First-principles data

* the reaction H2* + F* → HF* + H* on Mo(110): rev-vdW-DF2 (remark: this method missed its lab check; probably too high; only an estimate, as no saddle converged) reaction barrier referenced to the separately adsorbed reactants 0.72 eV
* step from cyclo[C(C(C)(CH3))CCC(CH)CHCH]* and O* (initial state) to cyclo[C(C(C)(CH3))CCC(C)CHCH]* and OH* (final state) on the Ru(0001) facet: optB88-vdW//rev-vdW-DF2 (remark: the same calculation in rev-vdW-DF2 missed its lab check) reaction barrier referenced to the separately adsorbed reactants 1.78 eV
* reaction Rh(cod)(Cp)* + H* → Rh(cod)* + CpH* on Rh(111), cod: 1,5-cyclooctadiene: RPBE//rev-vdW-DF2 (remark: the path may rise further; only an estimate, as no saddle converged) reaction barrier referenced to the separately adsorbed reactants 0.88 eV